First-principles data

SnAuSc in P-62m by HSEsol -> computed E$_{gap}$ 0.0 eV
C16H10ZnN4O2 in P-1, at 1 GPa by vdW-DF3-opt2 (remark: doubtful) -> electron effective mass 6.29 m₀
In$_2$B$_4$P$_3$Sb$_3$ in P3m1 by PET-OMAD-S (machine-learned potential) -> formation energy 0.1 eV per atom
KB$_2$BiO$_6$ in R-3 by TASK (remark: doubtful) -> hole effective mass (harmonic mean over directions) 3.778 m₀
C$_2$H$_6$Hg in P2$_1$/c by HLE17 -> electron effective mass 0.88 m₀
tribarium tungstate in Fm-3m, under 10 GPa by GGA-PBEsol -> hole effective mass (harmonic mean over directions) 0.674 m₀
Sn$_7$Ge$_6$Si in R3m by PET-MAD-S 1.6 (machine-learned potential) -> volume 29 A^3/atom
Sn$_5$S$_6$Te$_4$ in P3m1 by PET-OMat-S (machine-learned potential) (remark: doubtful: it includes the strain energy of another functional's geometry) -> formation energy -0.2 eV per atom
Sc$_6$AsN$_5$ in P31m by r2SCAN meta-GGA -> bulk modulus B$_0$ 124 GPa
C$_{12}$H$_{24}$N$_2$S$_2$ in P-1 by rVV10 -> formation energy -0.2 eV per atom
Al$_5$CoMn$_4$ in P4/mmm, +1% biaxial strain parallel to (001), zero out-of-plane strain by GGA-PBEsol -> R(589 nm) 50.16 %, 589 nm refractive index 2.480, extinction coefficient at 589 nm 2.792, 193 nm refractive index 2.158, extinction coefficient at 193 nm 2.618
Pt$_2$VZrSe$_8$ in P2/m by GAM -> net magnetization 0.1 μB per atom
Ga$_2$GeN in P6$_3$/mmc, under 9 GPa by PET-OMat-S (machine-learned potential) -> volume 13 A^3/atom
KCo2S2 in I4/mmm by GGA-PBEsol (remark: doubtful: it relaxed to a cell whose proportions differ from the given one's by over 8%) -> formation energy -0.7 eV per atom
GaCsCl$_3$ in Pm-3m by r2SCAN meta-GGA -> mass per unit volume 3.767 g/cm3, mean nearest-neighbour (NN) spacing 2.786 Å, a 5.145 Å, average of the 6 shortest interatomic distances from the Ga site 2.573 Å
Zn$_4$Rh$_8$CdMgSi$_2$ in I4/mmm, +3% shear deformation between [001] and [100] by r²SCAN+D3(BJ)-ATM+SOC -> DOS near E$_F$ (about ±0.4 eV) 0.317 states/eV per atom
Sn$_2$ZnNi$_9$ in P4/mmm by PET-OMat-S (machine-learned potential) -> bulk modulus B$_0$ 167 GPa
1T-palladium diselenide by RPA@r²SCAN (remark: doubtful: it includes the strain energy of another functional's geometry) -> formation energy -0.3 eV per atom
FeSc$_3$S$_6$ in R-3 by r2SCAN meta-GGA -> elastic constant C$_{44}$ 30.88 GPa, maximum spin magnetic moment on a single atom 3.891 Bohr magnetons, Hill-averaged Poisson ratio 0.328, longitudinal sound velocity v$_l$ (polycrystalline) 6.287 km/s, speed of sound (shear waves, polycrystal) 3.178 km/s, Debye temperature Θ$_D$ from the average sound velocity 386.2 K
C$_{10}$H$_4$N$_2$S$_2$ in P-1, under 4 GPa by rVV10 -> electron effective mass 1.61 m₀
Fe3Sn2 in R-3m, +3% biaxial strain in the (0001) plane, other dimensions held by mBEEF -> DOS near E$_F$ (about ±0.2 eV) 0.435 states/eV per atom, spin polarization near E$_F$ -6.36 %, maximum spin magnetic moment on a single atom 2.485 Bohr magnetons; vs experiment: unstrained Fe3Sn2 (rhombohedral, R-3m): ordered moment = 2.02 μB (for Fe, 4.2 K)
Sr2IrGa2 in C2/m by GAM -> volume 27 A^3/atom
Ga$_2$ZnCu$_9$ in P4/mmm by vdW-DF-C09 -> DOS near E$_F$ (about ±0.4 eV) 0.263 states/eV per atom
SnGe$_3$Si$_{10}$ in R3m by BLYP (remark: doubtful: it includes the strain energy of another functional's geometry) -> formation energy 0.1 eV per atom